Simulation summary

Ca2Pd9As3 (C2/c), interstitial Br by r2SCAN → Br binding energy (one added atom) -1.12 eV, relaxation volume Ω_rel of an interstitial bromine atom 39.7 Å3, change in the cell's net magnetic moment due to a single bromine interstitial 0.00 Bohr magnetons
Sr2Fe2OSe2F2 (I4/mmm), interstitial Br by r2SCAN (remark: with one Se atom pushed out of its site, with the framework broken) → Br binding energy (one added atom) -2.33 eV
ordered Mg0.2Hg0.4Cd0.4Te (I-4m2), interstitial bromine atom (Br_i) by r2SCAN+rVV10 (remark: may include the filling of a band, with the framework broken) → Br binding energy (one added atom) -0.69 eV
HgCd5O6 (C2/m), interstitial Br by r2SCAN → Br binding energy (one added atom) -3.93 eV, relaxation volume Ω_rel of an interstitial bromine atom 44.9 Å3, change in the cell's net magnetic moment due to a single bromine interstitial 0.00 Bohr magnetons
Zr2BN (Cmcm), interstitial bromine atom (Br_i) by r2SCAN (remark: with the framework broken) → Br binding energy (one added atom) -5.41 eV
ordered ZnTe0.75Se0.25 (P-43m), interstitial bromine atom (Br_i) by r2SCAN+rVV10 → Br binding energy (one added atom) -1.87 eV, relaxation volume Ω_rel of an interstitial bromine atom 32.8 Å3, change in the cell's net magnetic moment due to a single bromine interstitial 1 Bohr magnetons
ordered PbZr0.5Ti0.5O3 (P4mm), interstitial bromine atom (Br_i) by r2SCAN (remark: with one O atom pushed out of its site, for that concentration alone, with the framework broken) → Br binding energy (one added atom) -3.95 eV
W4Gd2O15 (P21/c), interstitial bromine atom (Br_i) by r2SCAN → Br binding energy (one added atom) -1.64 eV, relaxation volume Ω_rel of an interstitial bromine atom 9.4 Å3, change in the cell's net magnetic moment due to a single bromine interstitial 1 Bohr magnetons
CoMn3Si4 (R3), interstitial bromine atom (Br_i) by r2SCAN (remark: with one Si atom pushed out of its site, with the framework broken) → Br binding energy (one added atom) -6.29 eV
NiCo14 (P42/mnm), interstitial bromine atom (Br_i) by r2SCAN (remark: with one Co atom pushed out of its site, with the framework broken) → Br binding energy (one added atom) -4.72 eV
Ti3Hf2Si4 (P21/c), interstitial bromine atom (Br_i) by r2SCAN (remark: in a cell of 18 atoms) → Br binding energy (one added atom) -4.12 eV, relaxation volume Ω_rel of an interstitial bromine atom 24.8 Å3
TaW3 (Fm-3m), interstitial Br by r2SCAN (remark: sensitive to the k-mesh) → Br binding energy (one added atom) -9.87 eV
Pd16B3 (C2/c), interstitial bromine atom (Br_i) by r2SCAN → Br binding energy (one added atom) -3.40 eV, relaxation volume Ω_rel of an interstitial bromine atom 29.8 Å3, change in the cell's net magnetic moment due to a single bromine interstitial 0.00 Bohr magnetons
dizirconium silicide (Zr2Si) (I4/mcm), interstitial bromine atom (Br_i) by r2SCAN → Br binding energy (one added atom) -3.38 eV, relaxation volume Ω_rel of an interstitial bromine atom 26.5 Å3, change in the cell's net magnetic moment due to a single bromine interstitial 0.00 Bohr magnetons
Zr8C4O (P-4m2), interstitial bromine atom (Br_i) by r2SCAN → Br binding energy (one added atom) -0.20 eV, relaxation volume Ω_rel of an interstitial bromine atom 14.7 Å3, change in the cell's net magnetic moment due to a single bromine interstitial 0.00 Bohr magnetons
TaHfN2 (Pbcm), interstitial bromine atom (Br_i) by r2SCAN (remark: with the framework broken) → Br binding energy (one added atom) -10.32 eV
ordered Hf0.75Zr0.25N (P63/mmc), interstitial bromine atom (Br_i) by r2SCAN (remark: with one N atom pushed out of its site, with the framework broken) → Br binding energy (one added atom) -8.74 eV
Be3ZnO4 (I-42m), interstitial bromine atom (Br_i) by r2SCAN → Br binding energy (one added atom) -8.20 eV, relaxation volume Ω_rel of an interstitial bromine atom 23.8 Å3, change in the cell's net magnetic moment due to a single bromine interstitial 1 Bohr magnetons
PtBaSi2 (Pmmn), interstitial bromine atom (Br_i) by r2SCAN → Br binding energy (one added atom) -0.90 eV, relaxation volume Ω_rel of an interstitial bromine atom 34.1 Å3, change in the cell's net magnetic moment due to a single bromine interstitial 0.00 Bohr magnetons